formula & symmetry & system & functional & remark & E_f [eV/atom] \\
\hline
orthorhombic Ru3Pd3Al5Ga & Cmm2 & - & AM05 & doubtful: it includes the strain energy of another functional's geometry & -0.8 \\
triclinic Zn2Si2PSb2As & P1 & P1 configuration, 50% heteroatomic pairs & rMS-RPBEl & doubtful: it includes the strain energy of another functional's geometry & 0.0 \\
trigonal RbAg2TlSe2 & P-3m1 & P-3m1 configuration, 62% heteroatomic pairs & mBEEF & doubtful: it includes the strain energy of another functional's geometry & -0.5 \\
MnFe2MgN & P4/mmm & - & LDA & doubtful & -0.3 \\
hexagonal WMo2S4Se2 & P-6m2 & - & rev-vdW-DF2 & - & -0.9 \\
trigonal GaAl5B2N8 & P3m1 & - & HSE06 & - & -1.1 \\
RuNi3Co2 & P3m1 & - & GAM & doubtful: it includes the strain energy of another functional's geometry & 0.1 \\
KZn4As3 & P4/mmm & - & TPSS & doubtful: it includes the strain energy of another functional's geometry & -0.3 \\
monoclinic Bi3SbS3Te3 & Pm & - & r2SCAN+rVV10 & - & -0.3 \\
cubic Ti3Mo5 & Im-3m & - & PBEsol & - & -0.1 \\
rhombohedral KFeO3 & R-3 & - & SOGGA & doubtful: it includes the strain energy of another functional's geometry & -1.3 \\
monoclinic InSeO3Cl & P21/m & - & PBEsol & - & -1.1 \\